Computed values

Within r²SCAN, the KNO2 (010) surface [P2_1/c] (9.5 Å thick film) is found to have an electron affinity of 2.65 eV.